First-principles data

HSE06 run on SrLi2Pd (Cmcm) finished: density of states within about 0.2 eV of the Fermi level = 0.333 states/eV per atom, shear modulus (Hill average) = 13.99 GPa, Young's modulus (Hill average) = 35.58 GPa, Poisson's ratio (Hill average) = 0.272, longitudinal speed of sound in a polycrystal = 3.526 km/s, transverse speed of sound in a polycrystal = 1.973 km/s
r2SCAN run on HfVSeTe3 (Pm), on the lattice of HfNbSeTe3 finished: density of states within about 0.2 eV of the Fermi level = 0.362 states/eV per atom, spin polarisation near the Fermi level = 49.21 %, largest spin moment on one atom = 1.780 μB